1. B2 RuAl (space group Pm-3m): r2SCAN magnetic moment 0.00 μ_B/atom
2. trigonal CaSiH (space group P3̄m1): r2SCAN+rVV10 magnetic moment 0.00 μ_B/atom
3. cubic VBeNa₂F₆ (space group Fm3̄m): r2SCAN+U (remark: the magnetic order is undecided) magnetic moment 0.30 μ_B/atom
4. rhombohedral Ga₄Rb₄SiBr₁₂ (space group R3): r2SCAN+rVV10 magnetic moment 0.00 μ_B/atom